Simulation summary

With PBEsol, we obtain for In1 Li1 Pt1 Zr1 in F-43m, #216 a bulk elastic modulus of 134 GPa.
With PET-MAD-S 1.6 (machine-learned potential), we obtain for Be1 Bi4 Si2 Zn1 in I-4, #82 an arithmetic mean of the Voigt and Reuss shear moduli of 25.72 GPa, a Young's modulus E in the Hill approximation of 65.08 GPa, a second-order elastic constant C11 of 68.81 GPa, a second-order elastic constant C12 of 34.60 GPa, a second-order elastic constant C13 of 34.43 GPa and a second-order elastic constant C33 of 71.09 GPa.